## grain boundary diffusion of B along the Σ5 (210)[001] symmetric tilt grain boundary in fcc Cu
PBEsol results
remark: the same calculation in r2SCAN missed its lab check
migration activation energy E$_{m}$ of the B interstitial along [001]: 1.07 eV

## gaseous Ni(CO)3(NH3), name: amminetricarbonylnickel
binary-encounter-Bethe (BEB) theory on G0W0 levels//ωB97X-D3(BJ) results
remark: not checked against measurements
rate coefficient for ionization by electron impact (Maxwell–Boltzmann distribution, k_BT_e = 2 eV): 7.1e-16 m³/s
rate coefficient for ionization by electron impact (Maxwell–Boltzmann distribution, k_BT_e = 3 eV): 4e-15 m³/s
rate coefficient for ionization by electron impact (Maxwell–Boltzmann distribution, k_BT_e = 5 eV): 2.1e-14 m³/s
rate coefficient for ionization by electron impact (Maxwell–Boltzmann distribution, k_BT_e = 10 eV): 1e-13 m³/s

## bare Ir(111), band of the twist of NH2 bonded to two Ir (the lower in wavenumber of 2 such; one mode per cell) at the reacting site after the step N2H4 → NH2* + NH2* (N2H4 dissociates at its N-N bond), 1.0 nm² cell
rev-vdW-DF2 results
remark: such values missed their lab check in r2SCAN+rVV10; the product may have lower forms
harmonic frequency: 759 1/cm

## lateral Cl transport along the coincidence interface of the (111) face of Rh with the Si-terminated (111) face of 3C-SiC, 4:3 heterointerface supercell, azimuthal angle 30°, misfit strain of 0.7% and 0.7% accommodated in SiC
r2SCAN results
remark: this method missed its lab check; an idealized interface; may depend on the cell's width
change in diffusion activation energy from bulk to boundary (direction of lowest activation energy): -0.20 eV
difference between grain-boundary and bulk activation energies plus segregation energy (lowest-barrier direction): -1.39 eV

## In-Ga-Zn oxide (amorphous, 2:1:2 metal atomic ratio), Ga atom (bonded to 4 O and 1 H; to 4 O without the defect; 1.86 Å from the defect) at an O vacancy with one H 2.9 Å away (charge -1; as H on metal; the missing O was bonded to 2 Ga and 1 Zn; the metals nearest to the vacant site are In at 2.1 Å, In at 2.1 Å, Zn at 2.2 Å, Zn at 3.3 Å and Ga at 3.4 Å)
HSE06 on r2SCAN geometries results
remark: such values missed their lab check; a learned potential made the glass; it may ionize in a larger cell; metals trap two of the electrons, and in HSE06 such forms are almost never as stable as charge +1; includes a lasting rearrangement of the glass
nuclear quadrupole coupling constant C_Q of ⁷¹Ga: -21.6 MHz

## GaN in P63mc, Cd on Ga's site at the threading mixed (a+c) dislocation, Burgers vector 1/3⟨11-23⟩, line along [0001], glide plane (1-100), lowest core structure found, one defect per 10.4 Å of line
HSE06 on r2SCAN geometries results
remark: not checked against measurements
lowest-formation-energy charge state in the dislocation core, E$_{F}$ at midgap: -1 e
thermodynamically stable defect charge state in bulk, midgap Fermi level: -1 e
ε(0/-1) − E$_{VBM}$,bulk at the core: 1.40 eV
bulk defect level (0/-1) above E$_{v}$: 0.40 eV

## non-crystalline In-Zn oxide of metal composition In:Zn = 1:3, O atom (neighbours Zn at 1.92 Å (which has 4 O), Zn at 1.95 Å (3 O), Zn at 1.98 Å (4 O), Zn at 2.05 Å (4 O); 2.71 Å from the defect) at an O vacancy (charge 0; the missing O was bonded to 1 In and 3 Zn; nearest metals Zn at 1.5 Å, Zn at 1.5 Å, In at 2.1 Å, Zn at 2.5 Å and Zn at 3.0 Å)
LAK ΔSCF on r2SCAN geometries results
remark: not checked against measurements; a learned potential made the glass; it may ionize in a larger cell
O 1s core-level binding energy shift relative to the O average in the defect-free film: -0.20 eV

## α-AlF$_{3}$(01-12) at the hexacoordinated surface site, reaction AlH* + 2 F* → Al vacancy + AlHF2(g) at a top Al atom (originally bonded to 6 F), 1.92 nm² supercell
HSE06-D3(BJ)//r2SCAN+rVV10 results
remark: not checked against measurements
etch product desorption energy: 4.98 eV

## α-quartz SiO2 in P3221, S on O's site next to interstitial H, charge 0, spin 1/2, about C1 symmetry, nucleus: Si with 3 O at 1.60 to 1.61 Å and 1 S at 2.08 Å, 2.91 Å from the atom with the most spin
r2SCAN on HSE06 geometries results
remark: this charge is never the stable one; the isotropic part lacks core polarization
isotropic hyperfine constant a(²⁹Si): -7.72 MHz
b(²⁹Si) (A∥ = a + 2b): -1.87 MHz

## the transition state of the gas-phase ligand exchange InHF2 + SiH4 → InH2F + SiH3F, singlet path
ωB97X-D3(BJ) results
In-F distance (breaking bond): 2.14 angstrom
MBO(In–F) for the breaking bond: 0.34
Si-H distance (breaking bond): 1.71 angstrom
MBO(Si–H) for the breaking bond: 0.52
forming In–H bond length: 1.85 angstrom
In–H Mayer bond order (forming bond): 0.43

## Langmuir–Hinshelwood step Ru(acac)3* + H* → Ru(acac)2* + Hacac* over Ru(10-15), Hacac: acetylacetone (enol), acac: acetylacetonate
RPBE//rev-vdW-DF2 results
remark: the path may rise further; the barrier may be far too high, as the path may not begin at the reactant's lowest pose; only an estimate, as no saddle converged
energy barrier measured from the isolated adsorbed reactants: 0.49 eV

## hydroxylated monoclinic ZrO2(-111), with 4.5 bridging OH per nm², C atom (in C12H10Co2O6; bonded to O and Co; one of 5 alike) of reacted dicobalt hexacarbonyl tert-butylacetylene (rearranged), coverage 0.75 per nm²
r2SCAN ΔSCF on r2SCAN+rVV10 geometries results
remark: its lab check passed, but had no case like this; other products may be lower; less sure, as electrons probably drifted into a level that the hole pulls down
binding energy E$_{b}$ of the carbon 1s level with respect to the vacuum level of the surface without adsorbates (calibrated to one measured line): 292.32 eV

## H stripping from SiHOC(CH$_{3}$)(CHC(CH$_{3}$)(O))* to SiOC(CH$_{3}$)(CHC(CH$_{3}$)(O))* + H* on ScSi(010) with Sc/Si termination (axes c < a < b)
r2SCAN+rVV10//rev-vdW-DF2 results
remark: the same calculation in rev-vdW-DF2 missed its lab check; the barrier may be too low, as DFT didn't follow the whole path
forward activation barrier from the adsorbed reactant: 0.87 eV

## bare α-Al2O3(1-102), ordered monolayer of the phosphonic acid C18H39O3P (R-PO(OH)2 → RPO3H* + H*, R = octadecyl, H* on a surface anion), 4.11 molecules per nm², 1 per cell
optB88-vdW on rev-vdW-DF2 geometries results
remark: not checked against measurements
ΔE$_{rxn}$ per molecule (vs uncoated surface + gas, negative if favourable): -6.24 eV

## cluster of 4 Mg atoms on Si(111) with each top Si atom bonded to one CH$_{3}$, unreacted with the surface
PBEsol results
remark: the same calculation in r2SCAN+rVV10 missed its lab check
heaped or upright minus flat-lying energy difference: -0.63 eV

## tetragonal SrTiO$_{3}$(001) exposing a bare SrO surface plane, etch step CF3I(g) → CF3 (on 1 O and 2 Sr) + I (on 2 Sr), with the surface's Ti-O, Sr-O and Sr-O parted (CF3I breaking its C-I bond), 1.21 nm² supercell
ωB97M-V//r2SCAN+rVV10 results
remark: not checked against measurements
forward activation barrier starting from the adsorbed reactant: 1.96 eV
saddle-point energy relative to the separated reactants: 1.16 eV
energy barrier for the back reaction: 4.92 eV

## the aqueous equilibrium [Y(C2O4)(H2O)7]⁺ + C2O4²⁻ ⇌ [Y(C2O4)2(H2O)4]⁻ + 3 H2O, ligand, in any protonation state: oxalate
ωB97M-V/SMD//B3LYP-D4 with no outer waters results
remark: this method missed its lab check; the method's mean absolute error on like measurements is 9.3 log units
decadic logarithm of the complexation constant at 25 °C: 15.4
standard Gibbs energy of reaction (Δ$_{r}$G°) at 25 °C: -87.9 kJ mol⁻¹

## rutile tin dioxide in P4$_{2}$/mnm, #136, Sb$_{Sn}$–Zn$_{Sn}$ pair, lowest-energy configuration for each charge state
DD-r2SCAN results
remark: not checked against measurements
lowest principal elastic dipole moment at charge -1 and E$_{F}$ = E$_{v}$ (positive sign: defect expands the lattice): -3.9 eV
elastic dipole P$_{mid}$ (intermediate eigenvalue, positive for outward expansion of the crystal), charge -1, E$_{F}$ = VBM: -2.1 eV
maximum principal elastic dipole, charge -1, E$_{F}$ − E$_{VBM}$ = 0 (positive for expansion): -1.5 eV

## freestanding Hf$_{0.5}$Zr$_{0.5}$O$_{2}$ membrane with (111) faces and 8 cation layers, derived from the centrosymmetric Pbcn polymorph, clean slab, Hf and Zr on alternating planes, indexed to a 4.9 × 5.7 × 5.2 Å bulk cell
r2SCAN+rVV10 results
remark: not checked against measurements; it may have no barrier to the lower form; only metastable
average bond length d$_{avg}$ of O coordinated to 2 metal atoms at the surface with lower E$_{vac}$: 1.99 angstrom
Bader charge averaged over O sites bound to 2 cations on the face of lower vacuum level: -1.27 e
average bond length d$_{avg}$ of O coordinated to 3 metal atoms at the surface with lower E$_{vac}$: 2.13 angstrom
Bader charge averaged over O sites bound to 3 cations on the face of lower vacuum level: -1.35 e

## 4H-silicon carbide, C$_{Si}$–S$_{C}$ pair, lowest-energy configuration for each charge state
DD-r2SCAN results
remark: not checked against measurements
V$_{rel}$ (q = 0): 1.7 Å^3
formation energy sensitivity to equibiaxial tensile strain in the (001) plane for the defect with charge 0, ∂E$_{form}$/∂ε: -108 meV/%
minimum ∂E$_{form}$/∂ε over orientations, uniaxial tension along [100] with lateral relaxation, charge state 0: -92 meV/%
strain derivative of the defect formation energy for uniaxial stress along [100] (tensile strain positive), charge state 0, maximum over defect orientations: 55 meV/%

## cubic yttria, Ca$_{Y}$–F$_{O}$ pair, charge -1, spin 1/2, on the Y site with 6 O at a mean 2.28 Å, about C1 symmetry, nucleus: Ca with 5 O at 2.27 to 2.38 Å and 1 F at 2.30 Å, part of the defect, 4.24 Å from the atom with the most spin
DD-PBE0 on HSE06 geometries results
remark: the isotropic part lacks core polarization
⁴³Ca Fermi-contact hyperfine constant: -1.81 MHz
anisotropic ⁴³Ca hyperfine constant b (A∥ = a + 2b): -0.09 MHz

## ScF$_{3}$(100) (5-fold-coordinated site), ligand transfer F* + SiBr4 → Br* + SiFBr3, which hands Br to a top Sc atom (originally bonded to 5 F), 1.62 nm² supercell
rev-vdW-DF2//r2SCAN+rVV10 results
remark: r2SCAN+rVV10 missed its lab check on barriers
forward activation barrier starting from the adsorbed reactant: 0.26 eV
saddle-point energy relative to the separated reactants: -0.29 eV
reverse activation barrier relative to the adsorbed products: 0.36 eV

## non-crystalline Ga-Zn oxide of metal composition Ga:Zn = 1:2, O atom (neighbours Ga at 1.83 Å (which has 4 O), Zn at 1.92 Å (3 O), Zn at 2.03 Å (4 O); 2.67 Å from the defect) at an O vacancy holding one H (charge -1; as H on metal; the missing O was bonded to 1 Ga and 3 Zn; nearest metals Zn at 1.3 Å, Ga at 1.7 Å, Zn at 2.0 Å, Zn at 2.1 Å and Zn at 3.2 Å)
LAK ΔSCF on r2SCAN geometries results
remark: not checked against measurements; a learned potential made the glass; it may ionize in a larger cell; metals trap two of the electrons, and in HSE06 such forms are almost never as stable as charge +1; without the cell's charged background, about 0.2 eV higher per unit of positive charge
O 1s core-level binding energy shift relative to the O average in the defect-free film: -0.94 eV

## fluorinated monoclinic HfO2(-111), with 18.3 F per nm², ligand transfer F* + Htfac → tfac* + HF (tfac = trifluoroacetylacetonate), which hands tfac to a top Hf atom (originally bonded to 5 F and 3 O), 1.31 nm² cell
rev-vdW-DF2//r2SCAN+rVV10 results
remark: r2SCAN+rVV10 missed its lab check on barriers; the barrier may be largely the molecule's release from another site; the starting site has a lower form; the surface is metastable, as it has a lower form
forward activation barrier starting from the adsorbed reactant: 1.61 eV
saddle-point energy relative to the separated reactants: 0.84 eV
reverse activation barrier relative to the adsorbed products: 0.06 eV

## hexagonal molybdenum monocarbide (MoC) in P-6m2, #187, gold diffusion via vacancies, substitutional on the C site, paired with V_C
RPBE on r2SCAN geometries results
remark: not checked against measurements; an upper bound; activation energies built on it missed their lab check
E$_{m}$ in the (001) plane: 2.85 eV
upper bound on the 3D migration barrier: 3.96 eV
peak energy of the highest impurity–vacancy exchange step, measured from the most strongly bound impurity–vacancy pair: 1.75 eV

## pristine AlN(10-10), ordered monolayer of the thiol C10H5F17S (R-SH → RS* + H*, R = 1H,1H,2H,2H-perfluorodecyl, H* on a surface anion)
r2SCAN+rVV10 on rev-vdW-DF2 geometries results
remark: not checked against measurements; a small difference, which magnifies errors; at one density or more, a packing with broken molecules is lower, so the layer may not last
reaction energy ΔE$_{r}$ per molecule inserted into the monolayer (from 2.16 to 2.59 molecules/nm², negative if downhill): -2.8 eV
reaction energy ΔE$_{r}$ per molecule inserted into the monolayer (from 2.59 to 3.24 molecules/nm², negative if downhill): -4.5 eV

## In-Ga-Zn oxide (amorphous, 5:1:6 metal atomic ratio), H atom (of a hydroxyl; nearest O at 0.974 and 2.11 Å; its O has Zn at 2.01 Å (which has 4 O), Zn at 2.08 Å (4 O), Zn at 2.14 Å (5 O)) at interstitial H (charge +1; as a hydroxyl; nearest metals Zn at 2.5 Å, Zn at 2.5 Å, Zn at 2.5 Å, Zn at 2.6 Å and Zn at 2.8 Å)
HSE06 on r2SCAN geometries results
remark: such values missed their lab check, which had only other elements; a learned potential made the glass; includes a lasting rearrangement of the glass
²H quadrupole coupling constant C_Q: 0.274 MHz
η$_{Q}$: 0.01

## gas-phase reaction LaCp2(SH) → LaCp2 + SH
a collision-limit estimate on PBE0-D3(BJ) results
remark: not checked against measurements
log10 of the upper limit to the high-pressure-limit rate constant (s⁻¹) at 200 °C: -25.2
log10 of the upper limit to the high-pressure-limit rate constant (s⁻¹) at 300 °C: -17.7
log10 of the upper limit to the high-pressure-limit rate constant (s⁻¹) at 400 °C: -12.4

## near-interface As vacancy at Al$_{2}$O$_{3}$ on As-terminated GaAs(001), 6.5 Å into the GaAs from interface 1, the upper As-terminated (001) face of GaAs against Al2O3, at a site bonded to 4 Ga
r2SCAN results
remark: one site in one model; a metastable level in HSE06; not converged with the cell's size; the same calculation in HSE06 missed its lab check
ε(0/-1) − E$_{VBM}$, GaAs: 0.40 eV

## clean GaAs (110), reaction AsH3(g) → AsH2* + H* (dissociative adsorption; AsH2 goes to the Ga atom and H to the Bi atom) at two bonded surface atoms (bare Ga and bare Bi), 1.35 nm² supercell
r2SCAN+rVV10 results
R(As-Ga) in the transition-state geometry, new bond: 2.59 angstrom
R(H-Bi) in the transition-state geometry, new bond: 2.22 angstrom
R(As-H) in the transition-state geometry, bond broken: 2.09 angstrom
minimum possible magnitude of the imaginary frequency at the saddle point: 548 1/cm

## O-elimination step cyclo[C(O)CHCHCHCHCH]* → cyclo[CCHCHCHCHCH]* + O* on an Rh(100) slab
optB88-vdW//rev-vdW-DF2 results
remark: not checked against measurements
reaction energy with each species adsorbed separately: 0.66 eV

## NO* → N* + O* on Al-terminated Ni$_{2}$Al$_{3}$(10-11)
RPBE//rev-vdW-DF2 results
forward activation barrier from the adsorbed reactant: 0.05 eV